formula	symmetry	system	functional	remark	surface energy [J m-2]	lab value
copper chromium disulfide (11-20)	No. 160	slab thickness = 6.9 Å	SCAN	doubtful: it includes the strain energy of another functional's geometry	0.83	-
InGaNAs (11-20)	No. 156	slab thickness = 5.6 Å	PET-MAD-S 1.6 (machine-learned potential)	-	0.70	-
Mn3Ge (111)	No. 221	slab thickness = 4.1 Å	PET-OMat-S (machine-learned potential)	-	1.66	-
Ni	Fm-3m	(311) surface, 5.2 Å film	PET-OMat-S (machine-learned potential)	-	2.47	Ni (Fm-3m): mean surface energy = 2.28 J/m² (solid-vapor surface)
orthorhombic nickel monosilicide (001)	No. 62	slab thickness = 8.5 Å	r2SCAN+rVV10	doubtful: it includes the strain energy of another functional's geometry	2.34	-
Ti2CoNiSi2 (100)	No. 31	slab thickness = 7.3 Å	PW91	doubtful: it includes the strain energy of another functional's geometry	2.65	-
CoNiGeSi (010)	No. 26	slab thickness = 17.5 Å	DFT (PBEsol)	-	2.22	-
zinc-blende GaP	F-43m	(110) surface, 5.8 Å film	RPBE	-	0.67	surface energy = 1.9 J/m² (zinc-blende, (110) face)
W2MoGeSi5 (010)	No. 8	slab thickness = 9.1 Å	DFT (r2SCAN)	doubtful: it includes the strain energy of another functional's geometry	2.25	-
Ru3Rh4 (100)	No. 12	slab thickness = 8.9 Å	PET-OMAD-S (machine-learned potential)	-	2.81	-
osbornite (titanium nitride)	-	(110) face, slab thickness = 4.5 Å	WC	doubtful: it includes the strain energy of another functional's geometry	3.11	-
NiAl4	I4/m	(110) surface, 8.6 Å film	DFT (PBEsol)	-	0.77	-
Mo2Co2Ni	I4/mmm	(110) surface, 7.4 Å film	PET-OMat-S (machine-learned potential)	-	2.59	-
InGa2Al2Sb5	R3m	(11-20) surface, 4.5 Å film	MACE-MPA-0 (machine-learned potential)	-	0.39	-
tetragonal gamma-lithium aluminum oxide (001)	-	slab thickness = 7.9 Å	MACE-MPA-0 (machine-learned potential)	-	1.56	-
MoPt2-type VPt2 (010)	-	slab thickness = 9.6 Å	DFT-LDA	doubtful: it includes the strain energy of another functional's geometry	3.23	-
lithium iron arsenide (100)	No. 129	slab thickness = 7.5 Å	DFT-LDA	doubtful: it includes the strain energy of another functional's geometry	1.72	-
copper dialuminide (010)	No. 65	slab thickness = 5.8 Å	PET-OMAD-S (machine-learned potential)	-	1.20	-
MgSiO3	C2/m	(100) surface, 5.2 Å film	DFT (PBEsol)	-	1.07	-
MgLiBi (110)	No. 216	slab thickness = 6.9 Å	DFT (r2SCAN)	doubtful: the reference from which the result counts may be unsound	0.39	-
PtCu2 (11-20)	No. 164	slab thickness = 6.7 Å	DFT (PBE)	-	1.73	-
Ta5NbN6	P-62m	(10-10) surface, 4.5 Å film	DFT (PBEsol)	-	3.64	-
In3GaAs2Sb2 (010)	No. 8	slab thickness = 8.8 Å	DFT (r2SCAN)	-	0.49	-
Li2Sr2CTe (100)	No. 31	slab thickness = 4.1 Å	PBE+D3(BJ)	doubtful: it includes the strain energy of another functional's geometry	0.60	-